{"compound": "bare Cu(111) slab", "system": "H2 adsorbed on a full inhibitor layer of butyl(dimethylamino)dimethylsilane (bound by SiMe2(nBu)(NMe2) → SiC8H20N* + ½ H2; 1.3 per nm²), 1.48 nm² supercell", "method": "r²SCAN+rVV10", "shortest distance from the molecule's H to the surface's Cu [angstrom]": 3.18, "total Bader charge of the adsorbed molecule [e]": -0.02}
{"compound": "a-HfO2 with an OH site density of 6.7 sites/nm²", "system": "reaction HfCl4 → HfCl3* + Cl* at a full inhibitor layer of butanoic acid (bound by nPrCOOH + OH* → C4H7O2* + H2O; 5.0 per nm²), 1.19 nm² supercell, gas pressure 10 Pa", "method": "transition-state theory on HSE06-D3(BJ)//r²SCAN+rVV10", "remark": "not checked against measurements; from a constrained structure, not a true saddle; one patch of a glass that a learned potential made; the inhibitors move aside, over an unknown barrier; the top may be a constrained point on the way into the layer; the top of the way in, as none of the reaction's own was located; with estimated vibrations", "Arrhenius activation energy for reaction from the adsorbed state (250 °C) [eV]": 1.16, "common logarithm of the forward reaction rate coefficient (per second, from the adsorbed state) at 250 °C": 0.2, "log10 of the one-way (forward) rate per site in s⁻¹ at 250 °C, with no reverse reaction": -8.0}
{"compound": "clean (100)-oriented TiN surface", "system": "reaction C4H7O2* → C3H7* + CO2 at a full inhibitor layer of butanoic acid (bound by nPrCOOH → C4H7O2* + ½ H2; 5.6 per nm²), 1.78 nm² supercell", "method": "transition-state theory on rev-vdW-DF2//r²SCAN+rVV10", "remark": "r2SCAN+rVV10 missed its lab check on layers' densities and losses; a higher saddle may lie on the way; faster ways of decomposing weren't searched; the loss may only thin the layer; with estimated vibrations", "lg(r_net / s⁻¹) per site, competing pathways excluded, T = 150 °C": -22.9, "lg(r_net / s⁻¹) per site, competing pathways excluded, T = 250 °C": -16.0, "lg(r_net / s⁻¹) per site, competing pathways excluded, T = 350 °C": -11.3, "lg(r_net / s⁻¹) per site, competing pathways excluded, T = 450 °C": -7.9}
{"compound": "bare W(110) slab", "system": "(cyclopentadienyl)tris(dimethylamido)hafnium adsorbed on a full inhibitor layer of butyltrihydroxysilane (bound by Si(nBu)(OH)3 → SiC4H11O3* + ½ H2; 5.4 per nm²), 1.48 nm² supercell", "method": "r²SCAN+rVV10", "remark": "not checked against measurements", "E_ads of the molecule (negative = bound) [eV]": -0.55}
{"compound": "amorphous SiO2 with 4.1 OH per nm²", "system": "reaction [C8H17O3P]H* + Hf(NMe2)4 → [C8H17O3P]Hf(NMe2)3* + HNMe2 (Hf(NMe2)4 = tetrakis(dimethylamido)hafnium) at a full inhibitor layer of octylphosphonic acid (bound by OctPO3H2 + OH* → PC8H18O3* + H2O; 4.1 per nm²), 1.45 nm² cell", "method": "HSE06-D3(BJ)//r²SCAN+rVV10", "remark": "not checked against measurements; a product has no bond to the surface, and might desorb; one patch of a glass that a learned potential made; the slab has a lower form", "ΔE_rxn (separated reactants → adsorbed products) [eV]": 1.34}
{"compound": "bare Ru(0001) slab", "system": "reaction [C4H10O3P]H* + HfCl4 → [C4H10O3P]HfCl3* + HCl at a full inhibitor layer of butylphosphonic acid (bound by BuPO3H2 → PC4H10O3* + ½ H2; 5.7 per nm²), less one molecule per cell,, 1.57 nm² supercell", "method": "rev-vdW-DF2//r²SCAN+rVV10", "remark": "not checked against measurements; a higher saddle may lie on the way; the reference layer relaxed to a lower form; the top may be a constrained point on the way into the layer", "transition-state energy relative to the separated reactants [eV]": 1.11}
{"compound": "a-Al2O3 with an OH site density of 7.2 sites/nm²", "system": "reaction O-H* + HfCl4 → O-HfCl3* + HCl at a full inhibitor layer of bis(dimethylamino)dimethylsilane (bound by SiMe2(NMe2)2 + H* → SiC4H12N* + C2H7N; 1.8 per nm²), 1.11 nm² supercell, gas pressure 10 Pa", "method": "transition-state theory on ωB97M-V//r²SCAN+rVV10", "remark": "not checked against measurements; a lower path may exist; from a constrained structure, not a true saddle; one patch of a glass that a learned potential made; the slab has a lower form; the top may be a constrained point on the way into the layer; with estimated vibrations", "common logarithm of the forward reaction rate coefficient (per second, from the adsorbed state) at 250 °C": -1.3}
{"compound": "amorphous MoO3 with 4.1 OH per nm² (a model of molybdenum's native oxide)", "system": "reaction Hf(MeCp)2Me2 → Hf(MeCp)2Me* + Me* (Hf(MeCp)2Me2 = dimethylbis(methylcyclopentadienyl)hafnium), 1.46 nm² cell, gas at 10 Pa", "method": "transition-state theory on optB88-vdW//r²SCAN+rVV10", "remark": "r2SCAN+rVV10 missed its lab check on sticking probabilities; an upper limit; from a constrained structure, not a true saddle; one patch of a glass that a learned potential made; with estimated vibrations", "common logarithm of the forward reaction rate coefficient (per second, from the adsorbed state) at 250 °C": 3.4}